First-principles data

When a surface Hf atom (bonded to 6 O, and to F of the adsorbate; 1.2 Å below the adsorbate-free surface's top heavy atom) beside reacted NF3 (split into N (on O) and 3 × F (on Hf)) on bare m-HfO2(001) surface (adsorbed at an areal density of 0.95/nm²) is calculated with PBEsol ΔSCF on r²SCAN+rVV10 geometries (remark: its lab check passed, but had no case like this; the surface is metastable, as it has a lower form; its calibration, in a metal, may not carry over; other products may be lower; less sure for a transition metal in a compound), the Hf 4f7/2 BE (vs. E_vac of the adsorbate-free surface, one-point calibration to experiment) is 21.86 eV.